Calculated properties

When the reaction Si-CH3 + NH3 → Si-NH2 + CH4 of one molecule with one Si-CH3 bond in amorphous organosilicate dielectric (SiCOH) containing one -CH3 group per silicon atom (simulated as Si22C22O33H66) (for one representative 1.85 Å Si–C bond, attacked Si coordinated by 3 O and 1 C, leaving C by 3 H and 1 Si, at 110°, 111° and 112° to the breaking bond) is calculated with transition-state theory on r²SCAN+rVV10 (remark: not checked against measurements; the glass is a bond-switching model; no tunnelling or back reaction), the log10(A/s⁻¹) at 900 °C (ZPE term included in A) is 13.6.
We ran r²SCAN ΔSCF on Ge on Al's site next to a vacancy of O in α-Al2O3 (R-3c) (charge -1, atom: Al with 5 O at 1.86 to 2.01 Å, 1.8 Å from the defect) (remark: such values missed their lab check, which had only other elements) and found that its ΔEB(Al 2p) relative to the perfect crystal is -1.40 eV, its Al 2p BE shift due to initial-state effects, relative to the perfect lattice is -0.50 eV and its final-state contribution to the Al 2p core-level shift relative to the perfect crystal is -0.90 eV.
When fluorine adatom on zinc-precovered ruthenium (0001) (13.8 × 10¹⁴ Zn atoms/cm²) (A = 1.02 nm²) is calculated with optB88-vdW//rev-vdW-DF2 (remark: the same calculation in rev-vdW-DF2 missed its lab check on clean surfaces; the surface itself rearranges), the adsorption energy, with more negative values meaning stronger binding is -4.76 eV and the coverage-induced change in adsorption energy from the clean surface (positive if weaker) is -0.50 eV.
We ran GGA-PBEsol on V2GaC (P63/mmc) (remark: not checked against measurements) and found that its product of bulk resistivity and electron mean free path for current along a, with constant mean free path is 10.0 ×10⁻¹⁶ Ω m², its product of bulk resistivity and electron mean free path for current along c, with constant mean free path is 17.7 ×10⁻¹⁶ Ω m² and its direction-averaged ρ₀λ product (constant mean free path approximation) is 11.7 ×10⁻¹⁶ Ω m².
When an O atom (bonded to 1 H at 0.97 Å and 2 In at 2.17 to 2.18 Å; bonded to the added H; 5.6 Å into the amorphous In2O3 from the interface) at an O vacancy with added 2 H (charge +4; 2.1 Å into the amorphous In2O3 from the interface) in a stack of amorphous In2O3 capped with amorphous HfO2 is calculated with HSE (remark: one small model of the interface; the passivant doesn't stay bonded at the defect), the net charge on O from ground-state IAO population analysis is -0.72 e.
When an O atom (bonded to 2 In and 2 Ga; to 1 In and 2 Ga without the defect; 3.97 Å from the defect) at an O vacancy holding one H (charge -1; as H on metal; the missing O was bonded to 2 In and 1 Ga; nearest metals In at 2.0 Å, In at 2.0 Å, In at 3.4 Å, In at 3.4 Å and In at 3.5 Å) in a-In-Ga-O (cation ratio In:Ga = 3:1) is calculated with HSE06 on r²SCAN geometries (remark: such values missed their lab check; a learned potential made the glass; metals trap two of the electrons, and in HSE06 such forms are almost never as stable as charge +1), the electric quadrupole coupling constant C_Q of the O-17 nucleus is 2.30 MHz.
When a wurtzite-phase GaN (0001) layer between two grounded N-terminated WN (0001) contacts (8 cation planes thick, NiAs-type WN strained to fit the film, abrupt single-domain model, at the interface that the polarization points away from) is calculated with r²SCAN+rVV10 (remark: not checked against measurements; an electrode reconstructed), the distance between the film's outermost cation plane and the first electrode plane is 3.28 Å, the corrugation of the electrode plane nearest the film is 0.33 Å, the area-normalized Bader charge of the adjacent half-electrode is 2.83 e/nm², the average Bader charge per N atom in the film's outermost N layer is -1.51 e and the maximum height of the film's N atoms above its outermost cation plane is 0.73 Å.
When an isolated O⁰–Os⁰ atom pair (lowest-energy spin-unrestricted solution found) is calculated with scalar-relativistic r²SCAN, the 2M_S at R = 0.5 Å is 2, the 2M_S at R = 0.6 Å is 2, the 2M_S at R = 0.7 Å is 0.00, the 2M_S at R = 0.8 Å is 0.00, the 2M_S at R = 0.9 Å is 0.00 and the 2M_S at R = 1 Å is 0.00.
We ran DD-PBE0 on HSE06 geometries on a tin vacancy complexed with an interstitial hydrogen atom in rutile SnO2 (charge -2, spin 1/2, about C1 symmetry, nucleus: Sn with 6 O at 2.02 to 2.07 Å, 2.07 Å from the atom with the most spin) (remark: the isotropic part lacks core polarization) and found that its Fermi contact term of the ¹¹⁹Sn hyperfine interaction is 231 MHz and its anisotropic part (A∥ − a)/2 of the ¹¹⁹Sn hyperfine interaction is 5.42 MHz.
We ran PW6B95-D3(BJ)//ωB97X-D3(BJ) on the gas-phase reaction Hf(CH3O)3Cp + cyclo[OSiH2OSiH2OSiH2] → Hf(OSiH2OSiH2OSiH2(cyclo[CHCHCHCHCH]))(CH3O)3 (second reactant: a molecular model of a siloxane ring of three Si; surface modeled: silica) (remark: not checked against measurements; the new group bends back onto the metal, which a surface may not allow) and found that its enthalpy of reaction at 298 K is 34.0 kJ mol⁻¹.
We ran transition-state theory on r²SCAN+rVV10 on the reaction AsH3(g) → AsH2* + H* (dissociative adsorption) at the two atoms of one dimer (bare Ge and bare Ge) on clean Si(001)-2×1 (2.36 nm² cell) (remark: this method missed its lab check on barriers) and found that its log10 of the reaction rate per free site in s⁻¹ from the gas at 1 Torr and 400 °C is 3.4, its log10 of the reaction rate per free site in s⁻¹ from the gas at 1 Torr and 600 °C is 3.2, its log10 of the reaction rate per free site in s⁻¹ from the gas at 1 Torr and 800 °C is 3.1 and its log10 of the reaction rate per free site in s⁻¹ from the gas at 1 Torr and 1000 °C is 3.1.
We ran r²SCAN ΔSCF on a Zn atom (neighbours O at 2.00, 2.05, 2.12, 2.19 and 2.33 Å; H at 1.67 Å; nearest metal Ga at 2.82 Å; 1.67 Å from the defect) at interstitial H (charge -1; as H on metal; nearest metals Zn at 1.7 Å, Ga at 1.8 Å, Zn at 2.2 Å, Ga at 2.9 Å and Ga at 3.1 Å) in reduced-density amorphous InGaZnO4 (ρ = 5.53 g cm⁻³) (remark: not checked against measurements; a learned potential made the glass; usually not the lowest form at this charge; without the cell's charged background, about 0.2 eV higher per unit of positive charge) and found that its Zn 2p chemical shift in binding energy, referenced to the average of all Zn sites in the defect-free film is -0.50 eV.
When the gas-phase silylation MoO2F2 + SiHCl3 → MoO2(SiCl3)F + HF is calculated with PW6B95-D3(BJ)//ωB97X-D3(BJ) (remark: not checked against measurements; a species has a lower, rearranged form), the enthalpy of reaction at 298 K is 112.1 kJ mol⁻¹.
When the metal atom (of those within 4 Å) whose 1s level changes most at an O vacancy (charge +2) in a-In-Zn-O (cation ratio In:Zn = 1:2) is calculated with r²SCAN (remark: such values missed their lab check; a learned potential made the glass; some sites include a lasting rearrangement of the glass), the absolute ⁶⁷Zn C_Q (mean of 4 sites where that metal is Zn) is 53.1 MHz, the minimum magnitude of the ⁶⁷Zn quadrupolar coupling constant C_Q over 4 sites where that atom is Zn is 48.1 MHz, the maximum magnitude of the ⁶⁷Zn quadrupolar coupling constant C_Q over 4 sites where that atom is Zn is 55.5 MHz and the 1σ scatter of absolute ⁶⁷Zn C_Q values over 4 sites occupied by Zn is 3.5 MHz.
When the bimolecular surface reaction of Al(CH3)3 and MoOF4 adsorbates to Al(CH3)3F and MoOF3 adsorbates on the (110) face of molybdenum is calculated with harmonic transition-state theory on optB88-vdW//rev-vdW-DF2 (remark: the same calculation in rev-vdW-DF2 missed its lab check on barriers; the barrier may be too low, as DFT didn't follow the whole path), the log10(kf/s⁻¹) at 200 °C, per site at unit coverages is 10.4, the log10(kf/s⁻¹) at 300 °C, per site at unit coverages is 10.9, the log10(kf/s⁻¹) at 400 °C, per site at unit coverages is 11.3 and the log₁₀(k_−1/s⁻¹), reverse step, per site with θ = 1 for each reacting adsorbate, T = 300 °C is 5.7.
When the C-O pair (interstitial C and interstitial O) in Cu (Fm-3m) (108-site supercell) is calculated with r²SCAN (remark: not checked against measurements; may not be converged with the k-mesh; only an order of magnitude, with no vibrational entropy), the base-10 logarithm of the mass-action constant for pair formation at 100 °C (dilute solution, concentrations per host atom) is 2.4 and the base-10 logarithm of the mass-action constant for pair formation at 400 °C (dilute solution, concentrations per host atom) is 1.9.
We ran ωB97M-V//ωB97X-D3(BJ) on gaseous Ru(NH2)(OH)F4 (remark: spin-contaminated) and found that its ground-state spin multiplicity (2S+1) is 3.
When the reaction HfCl4 → HfCl3* + Cl* at a full inhibitor layer of N,N-dimethylaniline (bound by PhNMe2 → C8H10N* + ½ H2; 2.0 per nm²) on clean W(110) surface (1.48 nm² slab cell, gas phase at 10 Pa) is calculated with transition-state theory on r²SCAN+rVV10 (remark: not checked against measurements; the product can fall back, so it assumes a further step that takes 1 s; with estimated vibrations), the log10 of net reaction events per site per second at 150 °C, disregarding competing reactions is -3.1, the log10 of net reaction events per site per second at 250 °C, disregarding competing reactions is -5.1 and the log10 of net reaction events per site per second at 350 °C, disregarding competing reactions is -6.5.
When an interstitial ruthenium atom in monoclinic HfO2 (P2_1/c) (charge -1, spin 1/2, about C1 symmetry, nucleus: Hf with 7 O at 2.04 to 2.24 Å, 4.48 Å from the atom with the most spin) is calculated with DD-PBE0 on HSE06 geometries (remark: hardly checked against measurements for such a metal; this charge is never the stable one; the isotropic part lacks core polarization), the A_iso(¹⁷⁷Hf) is 22.1 MHz and the ¹⁷⁷Hf anisotropic hyperfine parameter b (A∥ = a + 2b) is 1.84 MHz.
When the gas-phase reaction ReBr3 → ReBr2 + Br is calculated with r²SCAN-D4//PBE0-D3(BJ), the bond dissociation enthalpy at 298 K is 277.7 kJ mol⁻¹.
When Si vacancy in Ta2Si (I4/mcm) is calculated with r²SCAN + dilute-defect thermodynamics (remark: this method missed its lab check on diffusion in compounds), the effective defect formation energy E_f,eff from the local Arrhenius slope of concentration at 300 °C, stoichiometric compound is 2.72 eV, the effective formation energy at 300 °C with 0.2 at.% excess Si is 4.53 eV and the effective formation energy at 300 °C with 0.2 at.% excess Ta is 0.29 eV.
We ran LAK on r²SCAN geometries on an O atom (bonded to 4 In at 2.10 to 2.26 Å) in amorphous indium gallium zinc oxide with an atomic ratio of In:Ga:Zn = 2:1:1 (quenched structure 5, no defects) (remark: such values missed their lab check; a learned potential made the glass; the sign means little, as η is near 1) and found that its electric quadrupole coupling constant C_Q of the O-17 nucleus is -1.70 MHz.
When an unsupported 6-cation-layer Hf0.5Zr0.5O2 (001) slab cleaved from the tetragonal P42/nmc phase (indexing cell: 3.6 × 3.6 × 5.2 Å, cation order: alternating Hf/Zr planes, biaxial strain: -3%, adsorbates: none) is calculated with r²SCAN+rVV10 (remark: not checked against measurements), the ⟨q_Bader⟩ of cations in cation layer 1 (surface layer = 1, average of both faces) is 2.58 e, the ⟨q_Bader⟩ of cations in cation layer 2 (surface layer = 1, average of both faces) is 2.65 e and the ⟨q_Bader⟩ of cations in cation layer 3 (surface layer = 1, average of both faces) is 2.66 e.
We ran rev-vdW-DF2 on SiPh(OMe)3 adsorbed on TiN(111), with a full layer of O in the places of the next N, and H on one O in three (intact molecule, surface coverage 0.62 nm^-2) (remark: not checked against measurements; an idealized termination) and found that its Ead (negative values indicate attraction to the surface) is -1.25 eV.